* oxygen vacancy in low-density amorphous InGaZnO₄ (4.75 g/cm³), Δμ = 0 relative to ½O₂, EF = CBM, sample 8 with 168 atoms: DFT-HSE06 (remark: a learned potential made the glass; not checked against measurements) formation energy at the most stable site (charge 0) 2.49 eV